Formula, Space group, Theory, Heat of formation [eV per atom]
BaMgPdAl, R3m, r2SCAN, -0.44